DFT results

Sc-Ni-Au compound Sc₅Ni₄Au in P4/mmm, no. 123 | r²SCAN | bare conduction-electron plasma energy E_p 6.04 eV | minimum unscreened plasma energy over polarizations 5.68 eV | energy of the lowest plasmon mode 12.78 eV | plasmonic figure of merit −ε′/ε″ at 633 nm 0.16 | solar absorptance α_s (opaque) 40 % | visible transmittance T_vis at a film thickness of 10 nm 50 %
SrLaRh5As2 in P4/mmm | r²SCAN | bare conduction-electron plasma energy E_p 3.72 eV | minimum unscreened plasma energy over polarizations 3.32 eV | energy of the lowest plasmon mode 12.84 eV | plasmonic figure of merit −ε′/ε″ at 633 nm 0.33 | solar absorptance α_s (opaque) 41 % | visible transmittance T_vis at a film thickness of 10 nm 29 %
Cu-Pt-Ga compound Cu₂PtGa in P2₁/m, no. 11 | r²SCAN | bare conduction-electron plasma energy E_p 5.39 eV | minimum unscreened plasma energy over polarizations 4.39 eV | energy of the lowest plasmon mode 16.50 eV | plasmonic figure of merit −ε′/ε″ at 633 nm 0.39 | solar absorptance α_s (opaque) 35 % | visible transmittance T_vis at a film thickness of 10 nm 27 %
La-Mg-Co compound La₂MgCo in C2/m, no. 12 | r²SCAN | bare conduction-electron plasma energy E_p 2.47 eV | minimum unscreened plasma energy over polarizations 2.16 eV | energy of the lowest plasmon mode 11.27 eV | plasmonic figure of merit −ε′/ε″ at 633 nm 0.18 | solar absorptance α_s (opaque) 40 % | visible transmittance T_vis at a film thickness of 10 nm 27 %
zinc rhodium oxide (ZnRh₃O₆) in Cmmm, no. 65 | r²SCAN | bare conduction-electron plasma energy E_p 2.39 eV | minimum unscreened plasma energy over polarizations 1.38 eV | energy of the lowest plasmon mode 4.47 eV | extent of the optically clear region above the plasmon energy 0.00 eV | solar absorptance α_s (opaque) 63 % | visible transmittance T_vis at a film thickness of 10 nm 68 %
Hf4SnPN2 in P-6m2 | r²SCAN | bare conduction-electron plasma energy E_p 4.60 eV | minimum unscreened plasma energy over polarizations 2.84 eV | energy of the lowest plasmon mode 17.10 eV | solar absorptance α_s (opaque) 41 % | visible transmittance T_vis at a film thickness of 10 nm 20 % | hyperbolic window width 0.00 eV
silver palladium telluride (AgPd₄Te₈) in F4̄3m, no. 216 | r2SCAN+rVV10 | bare conduction-electron plasma energy E_p 2.88 eV | energy of the lowest plasmon mode 16.40 eV | plasmonic figure of merit −ε′/ε″ at 633 nm 0.02 | solar absorptance α_s (opaque) 45 % | visible transmittance T_vis at a film thickness of 10 nm 29 % | average imaginary part of the interband relative permittivity (800–2500 nm) 28
magnesium niobium nitride (Mg₅Nb₃N₈) in R3̄m, no. 166 | r²SCAN | bare conduction-electron plasma energy E_p 3.14 eV | minimum unscreened plasma energy over polarizations 2.55 eV | energy of the lowest plasmon mode 1.11 eV | extent of the optically clear region above the plasmon energy 0.11 eV | solar absorptance α_s (opaque) 70 % | visible transmittance T_vis at a film thickness of 10 nm 63 %